Calculated properties

A surface Pt atom (bonded to 2 H and 9 Pt; 0.1 Å above the adsorbate-free surface's top heavy atom; one of 3 alike) beside reacted trisilylamine (split into H3NSi3 (on Pt) and 6 × H (on Pt)) on pristine platinum (111) substrate (surface coverage 0.94 nm⁻²) was studied in PBEsol ΔSCF on r2SCAN+rVV10 geometries (remark: its lab check passed, but had no case like this; other products may be lower), where its Pt 4f7/2 binding energy (referenced to the Fermi level, calibrated to one measured line) equals 71.27 eV and its XPS chemical shift of Pt 4f7/2 from the substrate component equals 0.21 eV.